| Crystal | Symmetry | Case | Functional | Remark | Result |
|---|---|---|---|---|---|
| Mn$_4$CuAl$_5$ | P4/mmm | (110) facet, thickness t = 3.9 Å | HSE06 | doubtful: it includes the strain energy of another functional's geometry | surface formation energy 1.38 J/m2 |
| AuCu$_4$Si | C2/m | neutral Si$_{\mathrm{Au}}$ center, 24-site supercell, all Δμ = 0 relative to the elemental phases | PBEsol | - | E$_f$ -0.14 eV |
| Mg$_2$CuInS$_4$ | I$\bar{4}$2m | (100) facet, thickness t = 11.2 Å | PET-OMat-S (machine-learned potential) | - | surface formation energy 1.02 J/m2 |
| MgCdS$_2$ | Pmc2$_1$ | (010) facet, thickness t = 14.1 Å | HSE06 | - | surface formation energy 0.41 J/m2 |
| RuPt$_5$Ag$_4$Cu$_4$ | P1 | - | HSE06 | - | near-Fermi-level density of states (DOS, window half-width ≈ 0.4 eV) 0.427 states/eV per atom; E$_{mix}$ (ref. Pt$_3$Ag$_2$Cu$_2$ and Ru$_3$Ag$_2$Cu$_2$, both C2/m) 9.132 meV atom⁻¹ |
| LaScGa$_6$ | P4/mmm | Ge$_{\mathrm{Ga}}$ center (next to 8 Ga, 2 La and 2 Sc), site fraction 1/24 | LDA | doubtful: it includes the strain energy of another functional's geometry | ΔE$_{sub}$ 0.06 eV |
| NaPoSe$_2$ | I4$_1$/amd | - | PBEsol | - | average volume per atom 26.5 Å^3/atom |
| WSnS3Se | Pmm2 | Ga substituting for Sn (next to 6 S), 25% Ga | rVV10 | doubtful: the k-mesh, or the interpolation on it, may be too coarse | cell parameter a 3.381 Å; b 10.86 Å; lattice parameter c 7.143 Å; mean dopant-site bond length (CN = 6) 2.935 Å; change in average atomic volume -1.588 % |
| Mg$_2$GaHg$_5$Te$_8$ | P1 | near pair | r2SCAN | - | d$_{min}$(Ga–Ga) 4.846 Å |
| Au$_7$Ag$_5$ | C2/m | Pt$_{\mathrm{Ag}}$ center (next to 5 Ag and 7 Au), site fraction 1/15 | PBEsol | - | ΔE$_{sub}$ 0.14 eV |
| NbOBrI2 | C2 | neutral O vacancy, 30-atom cell, from the pure elements | r2SCAN+D3(BJ) | - | E$_f$ 4.94 eV |
| In$_5$AlAs$_6$ | P31m | (10$\bar{1}$0) facet, thickness t = 19.1 Å | HSE06 | - | computed energy gap 1.24 eV |
| Fe$_5$Ni$_6$Ge | Immm | - | PBEsol | without LO-TO splitting | ω$_{max}$(Γ) 292 1/cm |
| NbSn2 | I4/mcm | (100) surface, 10.3 Å film | HSE06 | - | near-Fermi-level density of states (DOS, window half-width ≈ 0.2 eV) 0.592 states/eV per atom |
| In5Sn2 | C2/m | (001) surface, 22.1 Å film | PBEsol | - | surface formation energy 0.52 J/m2 |
| La$_3$ZrSb$_5$ | P6$_3$/mcm | neutral V$_{\mathrm{Sb}}$ center (7-fold site), calculated in a cell of 36 atoms | LDA | - | near-Fermi-level density of states (DOS, window half-width ≈ 0.4 eV) 0.349 states/eV per atom |
| Fr$_2$NiCl$_6$ | Fm$\bar{3}$m | - | r2SCAN | - | E$_f$ -1.42 eV atom⁻¹ |
| Cd$_4$HgS$_3$Te$_2$ | Cm | - | PBEsol | without LO-TO splitting | ω$_{max}$(Γ) 278 1/cm |
| HfSn$_3$S$_6$Se$_2$ | C2/m | - | HLE16 | - | computed largest energy gap near the Fermi level 0.939 eV; computed energy gap between occupied and unoccupied states 0.939 eV |
| In2Al4P3As3 | P3m1 | Sb substituting for P (site 3 of 3), 1 in 12 | r2SCAN | - | cell parameter a 4.051 Å; lattice parameter c 20.04 Å; mean dopant-site bond length (CN = 4) 2.648 Å; change in average atomic volume 1.491 % |
| TaW$_3$S$_5$Se$_3$ | P3m1 | neutral Cu$_{\mathrm{i}}$ center, calculated in a cell of 36 atoms | optB88-vdW | - | near-Fermi-level density of states (DOS, window half-width ≈ 0.4 eV) 0.216 states/eV per atom |
| MgZnGaAl2 | I4mm | In substituting for Mg, 1 in 5 | HSE06 | - | near-Fermi-level density of states (DOS, window half-width ≈ 0.4 eV) 0.193 states/eV per atom |
| Ir$_6$CoNi | C2/m | neutral V$_{\mathrm{Ir}}$ center (next to 3 Co, 8 Ir and 1 Ni), calculated in a cell of 32 atoms | PBEsol | - | near-Fermi-level density of states (DOS, window half-width ≈ 0.4 eV) 1.208 states/eV per atom; spin polarization ratio near the Fermi energy -1.38 %; M$_{tot}$ per cell 4.021 μB; largest local spin magnetic moment μ$_{spin}$ 0.917 μB |
| Ti4SiC2S | P-6m2 | (11-20) surface, 6.2 Å film | HSE06 | doubtful: it includes the strain energy of another functional's geometry | surface formation energy 2.46 J/m2 |
| Mg$_2$Cd$_3$SSe$_4$ | Cm | neutral V$_{\mathrm{Mg}}$ center (next to 3 S and 1 Se), 30-site supercell, all Δμ = 0 relative to the elemental phases | LDA | doubtful: it includes the strain energy of another functional's geometry | E$_f$ 5.50 eV |
| K$_3$Ta$_2$PbO$_9$ | P$\bar{3}$m1 | neutral V$_{\mathrm{O}}$ center (next to 2 Ta), calculated in a cell of 30 atoms | r2SCAN | - | mean outward NN displacement Δr around the defect 0.253 Å; largest displacement of a host atom 0.253 Å |
| CsCrTe$_2$ | R3m | neutral V$_{\mathrm{Cs}}$ center, 28-site supercell, all Δμ = 0 relative to the elemental phases | PBEsol | - | E$_f$ 1.43 eV |
| Y$_4$C$_2$Te | P2$_1$/m | Se$_{\mathrm{Te}}$ center, site fraction 1/4 | PBEsol | - | near-Fermi-level density of states (DOS, window half-width ≈ 0.4 eV) 0.526 states/eV per atom |
| FePt4Ni4 | I4/mmm | - | MACE-MPA-0 (machine-learned potential) | - | C$_{44}$ 123.7 GPa; ν$_H$ 0.325; longitudinal sound velocity v$_l$ (polycrystalline) 4.821 km/s; speed of sound (shear waves, polycrystal) 2.453 km/s; elastic-constant Debye temperature T$_D$ 345.3 K |
| HfZr$_2$NbN$_4$ | P2/m | O$_{\mathrm{N}}$ center (next to 2 Hf, 1 Nb and 3 Zr), site fraction 1/16 | HSE12s | - | near-Fermi-level density of states (DOS, window half-width ≈ 0.4 eV) 0.293 states/eV per atom |
| Ca$_2$Ag$_2$BiSb | Pmc2$_1$ | - | r2SCAN+D3(BJ)-ATM | - | E$_{mix}$ (ref. CaAgSb and CaAgBi, both Pnma) 1.711 meV atom⁻¹ |
| Al$_2$SbBi | I$\bar{4}$2d | - | LDA | doubtful: it includes the strain energy of another functional's geometry | E$_f$ -0.04 eV atom⁻¹ |